How well do first-principles methods describe columbite CdNb2O6?

Density. In the lab it is 5.93 g/cm³ (single crystal, 290 K). Calculations give 5.84 g/cm³ with DFT-r2SCAN, 5.98 g/cm³ with DFT-HSE06 and 5.9 g/cm³ with r2SCAN+rVV10.